First-principles data

- W (110), bare, reaction CH3S* + H2O → MeSH + OH* at a full inhibitor layer of methanethiol (bound by MeSH → CH3S* + ½ H2; 8.1 per nm²), surface cell area 1.48 nm²: r²SCAN+rVV10 (remark: this method missed its lab check on layers' densities and losses) reaction energy from the separated reactants to the separated products, with the surface annealed 0.55 eV
- amorphous HfO2 surface with an OH density of 6.7 nm⁻², (cyclopentadienyl)tris(dimethylamido)hafnium adsorbed on a full inhibitor layer of 1-octanethiol (bound by OctSH + OH* → C8H17S* + H2O; 4.2 per nm²), supercell area 1.19 nm², p_gas = 10 Pa: transition-state theory on rev-vdW-DF2//r²SCAN+rVV10 (remark: not checked against measurements; one patch of a glass that a learned potential made; with estimated vibrations) log10 of the equilibrium fractional coverage by the intact molecule at 250 °C, ignoring reactions -10.0
- Ru (0001), bare, reaction C4H11O3Si* + H2O → Si(nBu)(OH)3 + OH* at a full inhibitor layer of butyltrihydroxysilane (bound by Si(nBu)(OH)3 → SiC4H11O3* + ½ H2; 5.1 per nm²), supercell area 1.57 nm², p_gas = 10 Pa: transition-state theory on rev-vdW-DF2//r²SCAN+rVV10 (remark: r2SCAN+rVV10 missed its lab check on layers' densities and losses; a lower path may exist; an upper limit) log₁₀ of the net reaction rate per surface site (s⁻¹) at 150 °C, side reactions ignored -6.4, log₁₀ of the net reaction rate per surface site (s⁻¹) at 250 °C, side reactions ignored -5.0, log₁₀ of the net reaction rate per surface site (s⁻¹) at 350 °C, side reactions ignored -4.1, log₁₀ of the net reaction rate per surface site (s⁻¹) at 450 °C, side reactions ignored -3.4
- bare TiN(100) slab, reaction [C4H7O]* + Mo(CO)6 → [C4H7O]Mo(CO)5* + CO at a full inhibitor layer of butanal (bound by butanal → C4H7O* + ½ H2; 5.6 per nm²), surface cell area 1.78 nm²: optB88-vdW//r²SCAN+rVV10 (remark: not checked against measurements) final-state energy with products adsorbed, relative to reactants at infinite separation 1.65 eV
- amorphous SiO2 surface with an OH density of 4.1 nm⁻², reaction Ru(PhEt)(Et-chd) → Ru(PhEt)* + Et-chd (Ru(PhEt)(Et-chd) = (1-ethyl-1,4-cyclohexadiene)(ethylbenzene)ruthenium) at a full inhibitor layer of trimethoxy(propyl)silane (bound by Si(nPr)(OMe)3 + H* → SiC5H13O2* + CH4O; 2.8 per nm²), supercell area 1.45 nm², p_gas = 10 Pa: transition-state theory on r²SCAN+rVV10 (remark: not checked against measurements; from a constrained structure, not a true saddle; one patch of a glass that a learned potential made; the slab has a lower form; with estimated vibrations) log10 of the forward rate constant from the adsorbed state (s⁻¹) at 250 °C -44.8
- Cu (111), bare, reaction SiH3(NSi2H6) → SiH2(NSi2H6)* + H* at a full inhibitor layer of butanethiol (bound by BuSH → C4H9S* + ½ H2; 6.1 per nm²), less one molecule per cell,, surface cell area 1.48 nm²: r²SCAN+rVV10 (remark: not checked against measurements; from a constrained structure, not a true saddle; the top may be a constrained point on the way into the layer) ΔE‡ relative to the separated reactants -0.05 eV, activation barrier from the adsorbed state 0.43 eV, ETS(inhibited) − ETS(uninhibited), each at its best site 1.24 eV